Calculated properties

HSE06 predicts that a (010)-oriented La2ZnIrO6 surface (P21/c) (11.5 Å thin film) has a computed energy gap of 1.45 eV.
HSE06 predicts that the (001) face of ScTiNi (Pnma) (slab thickness = 7.3 Å) has a computed energy gap of 0.00 eV.
HSE03 gives a (110) film of PbZrF<sub>6</sub> (lead hexafluorozirconate) (about 9 Å thick, with chlorine in place of the outermost fluorine) a computed energy gap of 5.18 eV.
HSE06 gives the (110) face of Cu<sub>8</sub>Ge (I4/mmm) (slab thickness = 10.7 Å) a computed energy gap of 0.00 eV.
r2SCAN+SOC gives the (11-20) face of TiTaNb<sub>2</sub>C<sub>3</sub> (R3m) (slab thickness = 7.8 Å) a computed energy gap of 0.00 eV.
HSE03 gives the (10-10) surface of RbAgF2 (R-3m) (5.9 Å film) a computed energy gap of 2.76 eV.
r2SCAN gives the (100) face of FePdNi (I4mm) (slab thickness = 3.9 Å) a computed energy gap of 0.00 eV.
HSE06 gives the (110) face of NbRuCu (I4mm) (slab thickness = 6.8 Å) a computed energy gap of 0.00 eV.
HSEsol gives CoNi2Se4 (C2/m) a computed energy gap of 0.00 eV.
TASK gives a (100) film of SrAl2Te4 (about 12 Å thick (on the ordered crystal's own axes), with Se for the outermost Te) a computed energy gap of 3.36 eV.
HSE06+D3(BJ) gives ordered Bi<sub>2</sub>Te<sub>0.5</sub>Se<sub>2.5</sub> (Cm) a computed energy gap of 0.66 eV.
SG4 gives the (10-10) surface of Y3NiSn5 (P-62m) (19.9 Å film) a computed energy gap of 0.00 eV.
LDA+SOC predicts that the (100) face of PdFeOTe (P4/nmm) (slab thickness = 5.8 Å) has a computed energy gap of 0.00 eV.
r2SCAN+rVV10 gives the (010) face of Ga<sub>6</sub>P<sub>5</sub>Sb (Cm) (slab thickness = 17.6 Å) a computed energy gap of 0.55 eV.
HSE06 gives the (0001) face of Ni<sub>3</sub>Ge<sub>2</sub> (R-3m) (slab thickness = 18.3 Å) a computed energy gap of 0.00 eV.
r2SCAN predicts that the (010) surface of V5Ru6Si (Cmmm) (19.0 Å film) has a computed energy gap of 0.00 eV.